MnNiP (P-62m, #189), Ni-site Cu, 11.1% Cu
functional: PBEsol
cell length a: 5.806 angstrom
lattice constant c: 3.386 angstrom
average of the 4 shortest interatomic distances from the doping site: 2.273 angstrom
per-atom volume change ΔV/V<sub>0</sub>: 0.368 %

CdMnTe<sub>2</sub> (P312, #149)
functional: LDA
remark: not the ground state; doubtful: it includes the strain energy of another functional's geometry
ΔE<sub>f</sub>: 0.12 eV per atom

BaHfO<sub>2</sub> (R3m, #160)
functional: PBEsol
volume per atom: 19.6 Å^3/atom

FeCo<sub>2</sub>Ni<sub>2</sub> (1 0 0) surface (C2/m, #12), 3.5 Å film
functional: MEAM (force field)
surface formation energy: 2.07 J/m2

TiSnS<sub>2</sub>Se<sub>2</sub> (P2/m, #10)
functional: PBE+D3(BJ)
cell length a: 5.784 angstrom
lattice constant b: 3.558 angstrom
lattice constant c: 6.396 angstrom
calculated density: 4.904 g/cc
average distance from each atom to its closest neighbor: 2.509 angstrom
conventional-cell β: 91.19 degrees

CaMnSi (P4/nmm, #129), Si-site Al, 12.5% Al
functional: LDA
electronic density of states near the Fermi level (within about 0.4 eV): 0.812 states/eV per atom
spin polarization near the Fermi level: -17.21 %
net spin magnetic moment per cell: 14.08 μ_B
maximum spin magnetic moment on a single atom: 1.938 μ_B

B<sub>8</sub>As<sub>4</sub>Bi<sub>3</sub>Sb (I-4m2, #119)
functional: PBE
ΔE<sub>f</sub>: 0.43 eV per atom

HfSeTe (P2/m, #10), two-dimensional structure, 1 layer
functional: PBE+D3(BJ)
ΔE<sub>f</sub>: -0.95 eV per atom